[DFT-r2SCAN] Al2SiO5 (Pm): shortest Si–O bond length = 1.59 Å, shortest Al–O bond length = 1.69 Å